Simulation summary

R3m-phase InGaZnO4 doped on the Ga site at Zr/(Zr + Ga) = 25 at.% (3.1×10²¹ Zr atoms/cm³), crystal with Ga and Zn in separate layers, periodic array of neutral dopants, at the undoped r2SCAN lattice, no spin-orbit coupling by DFT (r2SCAN) (remark: the same calculation in HSE06 missed its lab check) -> optical effective mass along c (undoped host with as many electrons in rigid bands) 1.01 m_e, optical effective mass perpendicular to c (undoped host with as many electrons in rigid bands) 0.561 m_e
low-density a-InGaZnO4 (ρ = 4.75 g/cm³), In atom (bonded to 6 O; 2.83 Å from the defect) at interstitial H (charge +1; as a hydroxyl; nearest metals Zn at 2.5 Å, In at 2.6 Å, Zn at 2.6 Å, In at 2.8 Å and In at 3.0 Å) by DFT (r2SCAN) (remark: such values missed their lab check, which had only other elements; a learned potential made the glass) -> quadrupole coupling C_Q of ¹¹⁵In 131 MHz, field-gradient asymmetry η 0.47
gas-phase reaction ZnMe(OtBu) → ZnMe(OH) + Me2C=CH2 by transition-state theory on ωB97M-V//PBE0-D3(BJ) (remark: not checked against measurements) -> log10 of the high-pressure rate constant in s⁻¹ (200 °C) -14.4, log10 of the high-pressure rate constant in s⁻¹ (300 °C) -9.5, log10 of the high-pressure rate constant in s⁻¹ (400 °C) -6.0
near-interface H interstitial in the m-ZrO2(001)/a-SiO2 stack, 0.9 Å into the amorphous SiO2 from interface 1, bonded to 1 O at charge +1, bonded to 1 Si at charge -1 by hybrid DFT (HSE06) (remark: one site in one model; its depth differs with its charge) -> net spin moment (charge state +1) 0.00 μB, length of the H atom's shortest bond, to O (charge state +1) 0.963 Å, intrinsic atomic orbital (IAO) charge of the H atom (charge state +1) 0.41 e
Ti2Ni-type Hf2Rh, r2SCAN structure by r2SCAN + Boltzmann transport with a constant mean free path (remark: this method missed its lab check; the mean Hall coefficient's sign depends on the scattering that is assumed; may not be converged; the bands' parts of the mean Hall coefficient nearly cancel, so unequal scattering could change even its sign) -> ordinary weak-field Hall coefficient at 295 K (negative if electron-like) -0.731 ×10⁻¹⁰ m³/C
amorphous In-Ga-Zn oxide (In:Ga:Zn = 2:1:2), Zn atom (with a share of the trapped electrons; neighbours O at 1.95, 2.00 and 2.09 Å; nearest metal Zn at 2.50 Å; 1.59 Å from the defect) at an O vacancy (charge 0; the missing O was bonded to 1 In, 1 Ga and 2 Zn; nearest metals Zn at 1.6 Å, Ga at 1.8 Å, Zn at 1.8 Å, In at 2.9 Å and Zn at 3.4 Å) by LAK ΔSCF on r2SCAN geometries (remark: not checked against measurements; a learned potential made the glass) -> core-level Zn 2p binding-energy shift (relative to its element's mean in the defect-free film) -0.26 eV
V_O–2H complex near the interface of a-Al2O3 on a-SiO2, 2.1 Å into the amorphous Al2O3 from interface 1 by DFT (r2SCAN) (remark: one site in one model; this method missed its lab check) -> O-H bond length (charge state +2) 0.998 Å, harmonic O-H stretch wavenumber (charge state +2) 3135 cm-1, anharmonic O-H stretch wavenumber (charge state +2) 2791 cm-1, harmonic O-D stretch wavenumber (charge state +2) 2282 cm-1, anharmonic O-D stretch wavenumber (charge state +2) 2103 cm-1
elementary step Al(CH3)Cl2* + * → AlCl2* + CH3* on Mo(111) by RPBE//rev-vdW-DF2 -> activation barrier from the adsorbed reactant 0.65 eV, energy of the transition state relative to the gas-phase reactant -1.78 eV
acid dissociation [MoO(OH)3(H2O)] ⇌ [MoO(OH)4]⁻ + H⁺ in water by r2SCAN-D4/SMD//B3LYP-D4 with 12 explicit outer waters (remark: the same calculation in ωB97M-V/SMD missed its lab check; the method's mean absolute error on like measurements is 2.6 log units) -> pKa at 25 °C 2.8
polar orthorhombic (Pca21) HfO2 with Er on 6.25% of the cation sites and compensating vacancies on 1.56% of the O sites, stress-free, one quasi-random Hf30Er2O63 cell, single domain, axis 1 the long one and 3 along the polarization as counted from fluorite by r2SCAN+rVV10 (remark: not checked against measurements) -> elastic constant C11 391 GPa, elastic constant C22 399 GPa, elastic constant C33 394 GPa, elastic constant C23 131 GPa, elastic constant C13 120 GPa, elastic constant C12 154 GPa
amorphous Al2O3 bearing 7.2 OH groups per square nanometer, C atom (bonded to 3 H and O) of intact adsorbed MeOH, coverage 0.90 per nm² by HSE06 ΔSCF on r2SCAN+rVV10 geometries (remark: one small patch, and a learned potential made the glass; the surface is metastable, as it has a lower form) -> core-level C 1s binding energy (from the vacuum level of the adsorbate-free surface, calibrated to one measured line) 292.61 eV
germanium-doped monoclinic Hf0.5Zr0.5O2, S.G. P21/c, 6.25% cation-site doping, 1.56% of O sites vacant and uncompensated, stress-free, one quasi-random Hf15Zr15Ge2O63 cell by r2SCAN+rVV10 -> mean Bader charge of Ge 1.95 e, mean Bader charge of Hf 2.72 e, mean Bader charge of Zr 2.68 e, mean Bader charge of O -1.35 e
reaction Ru(CH3)Cp(CO)2* + O* → Ru(CH3)Cp(CO)* + CO2* on Ru(0001) by rev-vdW-DF2 (remark: a lower path, on which other bonds change too, may exist) -> Ru-C distance in the transition state (breaking bond) 2.04 Å, C-O distance in the transition state (forming bond) 1.70 Å, magnitude of the transition state's imaginary frequency (rigid slab) 424 cm-1, net Bader charge on the adsorbate in the transition state -1.35 e, zero-point correction to the forward barrier -0.02 eV
clean RuAl(110) slab, surface Al atom (bonded to 6 Ru and 4 Al, and to Cl and Mo of the adsorbate; 0.2 Å below the adsorbate-free surface's top heavy atom) beside intact adsorbed MoO2Cl2, coverage 1.00 per nm² by RPBE ΔSCF on r2SCAN+rVV10 geometries (remark: its lab check passed, but had no case like this; partly dissociated, with a bond stretched by over 18%; its calibration, in a metal, may not carry over; at best metastable, as a reacted form is lower) -> core-level Al 2p3/2 binding energy (from the Fermi level, calibrated to one measured line) 72.28 eV
gas-phase protolysis MoCp(CO)2(NO) + CH3OH → Mo(CH3O)(CO)2(NO) + CpH by ωB97X-D3(BJ) -> Mo-C distance (reacting bond in the first reactant) 2.34 Å, Mo-C Mayer bond order (reacting bond in the first reactant) 1.78, Hirshfeld charge on the Mo in the first reactant 0.36 e, H-O distance (reacting bond in the second reactant) 0.96 Å, H-O Mayer bond order (reacting bond in the second reactant) 0.98
substitutional defect Pt_Se in an unsupported 1T-PtSe2 sheet one monolayer thick by dielectric-dependent range-separated hybrid r2SCAN (remark: such values missed their lab check) -> transition level above valence band (0/-1) 2.48 eV, transition level below conduction band (0/-1) 0.00 eV, transition level relative to the vacuum level (0/-1) -3.97 eV